Calculated properties

MACE-MPA-0 (machine-learned potential) run on C54 TiSi2, (001) biaxial strain, ε_∥ = -3.6%, ε_⊥ = 0 (remark: without LO-TO splitting) finished: top zone-centre optical mode = 459 cm⁻¹
r2SCAN run on ZrRuFePb (F-43m), at the lattice parameters of ZrRuFeSn (remark: without LO-TO splitting) finished: top zone-centre optical mode = 228 cm⁻¹
r2SCAN run on HfPb2 (P4/nmm), at the lattice parameters of HfSb2 (remark: without LO-TO splitting) finished: top zone-centre optical mode = 157 cm⁻¹
PET-OMAD-S (machine-learned potential) run on Sc3YAl2N6 (P-3m1) (remark: without LO-TO splitting) finished: top zone-centre optical mode = 677 cm⁻¹
HSE06+D3 run on ordered Sr0.5Ca0.5I2 (P2/m), -1% (100) biaxial strain (remark: without LO-TO splitting) finished: top zone-centre optical mode = 191 cm⁻¹
SevenNet-l3i5 (machine-learned potential) run on anti-CdI2-type Ti2O, +1% uniaxial strain parallel to [1-100] (remark: without LO-TO splitting) finished: top zone-centre optical mode = 382 cm⁻¹
HSE03 run on Mn2AuGe (P4/mmm) (remark: without LO-TO splitting) finished: top zone-centre optical mode = 196 cm⁻¹
PBEsol run on Sr2SeTe (R3m) (remark: without LO-TO splitting) finished: top zone-centre optical mode = 164 cm⁻¹